YZn(100) [Pm-3m] on a Pd3P2S8(0001) [P-3m1] substrate by r2SCAN+rVV10 (remark: this method failed a lab check: work of separation) → work of separation per unit area 2.19 J/m2
Zr3Te(100) [I-4] on a TlInSe2(211) [I4/mcm] substrate by r2SCAN+rVV10 (remark: this method failed a lab check: work of separation) → work of separation per unit area 1.97 J/m2